Calculated properties

a free-standing (101) film of 8 cation layers cut from polar orthorhombic (Pca21) Hf0.5Zr0.5O2, polar axis c, Hf and Zr in alternate planes, with 1 × (F⁻ added on the positive face and H⁺ added on the negative face) per 37 Å² cell
functional: r²SCAN+rVV10
remark: not checked against measurements
mean bond length of F bound to 2 cations (at the polarization's positive face): 2.25 Å
mean Bader charge of F bound to 2 cations (at the polarization's positive face): -0.77 e
mean bond length of O bound to 2 cations (at the polarization's positive face): 2.02 Å
mean Bader charge of O bound to 2 cations (at the polarization's positive face): -1.27 e
mean bond length of O bound to 3 cations (at the polarization's positive face): 2.16 Å
mean Bader charge of O bound to 3 cations (at the polarization's positive face): -1.32 e

unsupported (111) nanosheet comprising 5 cationic layers of orthorhombic Pca21-HfO₂, polar c axis, F⁻ adsorption on the positive face and F-for-O substitution on the negative face, 1 of each per 45 Å² surface cell
functional: r²SCAN+rVV10
remark: not checked against measurements
mean bond length of F bound to 2 cations (at the polarization's negative face): 2.16 Å
mean Bader charge of F bound to 2 cations (at the polarization's negative face): -0.78 e
mean bond length of O bound to 2 cations (at the polarization's negative face): 1.99 Å
mean Bader charge of O bound to 2 cations (at the polarization's negative face): -1.27 e
mean bond length of O bound to 3 cations (at the polarization's negative face): 2.14 Å
mean Bader charge of O bound to 3 cations (at the polarization's negative face): -1.33 e